Simulation summary

DFT (PBE) gives hcp Gd (P63/mmc) a net magnetic moment of 7.62 μB/atom. Experiment gives it a saturation moment per atom of 7.55 μB (magnetization).